{"compound": "ZrO2:Ti (Pca2₁, Ti on 12.5% of cation sites)", "system": "clamped to the polar phase's (111) plane at 0% biaxial strain, in its own lowest orientation, one quasi-random Zr28Ti4O64 cell", "method": "r²SCAN+rVV10", "mean Bader charge of Ti [e]": 2.36, "mean Bader charge of Zr [e]": 2.69, "mean Bader charge of O [e]": -1.32}